Simulation summary

Within DFT (PBEsol), intermetallic ZnPd$_{2}$Ag (Fm$\bar{3}$m, cubic) (on the lattice of MgPd2Ag) is found to have a theoretical band gap of 0.00 eV.
C2N4O4Se3 (C2/c) was studied in HSE06+D3, where its theoretical band gap equals 2.07 eV.
Within B1WC, ScInS2 (R-3m) is found to have a theoretical band gap of 0.86 eV.
Within rVV10, C18H12N2Se2 (P-1) (at 4 GPa) is found to have a theoretical band gap of 0.00 eV.
Within revTPSS, niccolite (AsNi) is found to have a theoretical band gap of 0.00 eV. When AsNi (P63/mmc) is measured, the band gap is 0 eV (niccolite, metallic, no gap).
Cd$_{5}$HgSe$_{3}$Te$_{3}$ (Pm, monoclinic) was studied in DFT (PBEsol), where its theoretical band gap equals 0.00 eV.
Within hybrid DFT (HSE06), the chromium manganese iodide CrMn$_{2}$I$_{6}$ (C2/m, monoclinic) (+1% biaxial strain in the (001) plane, other dimensions held) is found to have a theoretical band gap of 2.00 eV.
Bi$_{2}$S$_{2}$Se (Pnnm, orthorhombic) was studied in DFT (PBEsol), where its theoretical band gap equals 0.76 eV.
Within hybrid DFT (HSE06), the indium aluminum fluoride In$_{2}$AlF$_{6}$ (C2/m, monoclinic) is found to have a theoretical band gap of 0.00 eV.
Within hybrid DFT (HSE06), As$_{2}$CrSe$_{6}$ (R3, rhombohedral) (+2.4% biaxial strain in the (0001) plane, other dimensions held) is found to have a theoretical band gap of 0.00 eV.
the manganese selenide MnSe (P6$_{3}$/mmc, hexagonal) (spins 90° spiral) was studied in DFT (r2SCAN) (remark: doubtful: it relaxed to a cell whose proportions differ from the given one's by over 8%), where its theoretical band gap equals 0.40 eV. Measurements on MnSe (NaCl type, Fm-3m) find a band gap of 2.5 eV.
Within DFT (PBEsol), the francium hafnium chloride Fr$_{2}$HfCl$_{6}$ (P$\bar{3}$m1, trigonal) is found to have a theoretical band gap of 4.14 eV.
Within hybrid DFT (HSE06), CsB3S5 (P1) (+1.5% uniaxial strain along [100]) is found to have a theoretical band gap of 3.54 eV.
the strontium cadmium arsenide SrCd$_{2}$As$_{2}$ (P$\bar{3}$m1, trigonal) was studied in MS2, where its theoretical band gap equals 0.42 eV.
Within DFT (PBEsol), ordered In$_{2.5}$Ga$_{0.5}$Te$_{4}$ (I$\bar{4}$, tetragonal) (-3% uniaxial strain along [001]) is found to have a theoretical band gap of 0.00 eV.
the calcium lanthanum tin oxide CaLa$_{2}$SnO$_{6}$ (R$\bar{3}$, rhombohedral) was studied in GW (G0W0 from HSE06), where its theoretical band gap equals 6.38 eV.